* a single W adatom on Cu(110) under 1.5% of biaxial tension: RPBE (remark: not checked against measurements; the adatom is metastable, as it's lower once it enters or rearranges the surface; functionals disagree on its spin) hopping diffusion barrier in the second easiest direction 1.620 eV, barrier for exchange with a surface atom 0.088 eV
* Pd adatom on bare GaAs(110): PBEsol (remark: the same calculation in r2SCAN+rVV10 missed its lab check on barriers; it lies within the top layers, so is no ordinary adatom; the saddle lies beneath the surface) hopping diffusion barrier in the second easiest direction 1.000 eV
* W_1 on Ag(110): RPBE (remark: the same calculation in r2SCAN+rVV10 missed its lab check on barriers; the adatom is metastable, as it's lower once it enters or rearranges the surface) hopping diffusion barrier in the second easiest direction 1.148 eV, barrier for exchange with a surface atom 0.057 eV